Computed values

Calculations on Pt₂Au (Fd3̄m) with hybrid DFT (HSE06) yield an energy of formation of 0.2 eV per atom.